First-principles data

RPBE gives Ga3Au2Pt in #5 (remark: doubtful: it includes the strain energy of another functional's geometry) a ΔE_mix vs. Amm2 AuGa and Amm2 PtGa of 21.73 meV/atom.